Calculated properties

cubic PtNa2H6(110) slab (space group Fm-3m), 10.2 Å thick; DFT (PBEsol); calculated smallest direct gap: 3.560 eV
tetragonal InScN2(110) slab (space group P4/mmm), 9.1 Å thick; DFT (PBEsol); average nearest-neighbor distance: 2.215 Å; extent of the slab's atomic coordinates along the surface normal: 6.942 Å; shortest nearest-neighbor distance: 2.143 Å